Calculated properties

Crystal & Space group & Functional & Result & experiment \\
\hline
Sc7GeS5 & Cmcm & r²SCAN & ρ$_{calc}$ 3.77 g/cm3; energy relative to the most stable decomposition products 15 meV per atom; atomisation energy per atom 5.41 eV per atom; density of states at the Fermi level 0.60 per eV per atom & - \\
calcite-type MgCO$_3$ & - & r2SCAN+rVV10 & ρ$_{calc}$ 3.05 g/cm3; energy relative to the most stable decomposition products -178 meV per atom; atomisation energy per atom 5.87 eV per atom & density 3.009 g/cm³ (calcite type, 298 K, X-ray density), cohesive energy 2707.7 kJ/mol (enthalpy of atomisation at 298 K) \\
Ba3Ti4O9 & C2 & r2SCAN+U & ρ$_{calc}$ 5.73 g/cm3; energy relative to the most stable decomposition products 57 meV per atom & - \\
B$_5$H$_9$ & I4mm & r²SCAN & ρ$_{calc}$ 0.74 g/cm3; energy relative to the most stable decomposition products 31 meV per atom; atomisation energy per atom 3.76 eV per atom & density 0.76 g/cm³ (tetragonal, single crystal) \\